Computed values

* half-Heusler ScPtSb: DFT-PBE net spin moment 0.00 Bohr magnetons per atom
* LuAlO3 (R3c, rhombohedral): DFT-HSE06 E_form -3.38 eV atom⁻¹
* K2PbO3 (C2/m): DFT-HSE06 computed minimum vertical gap between the valence and conduction bands 2.60 eV
* NaAl(CO3)2 (R-3c, rhombohedral): DFT-r2SCAN net spin moment 0.00 Bohr magnetons per atom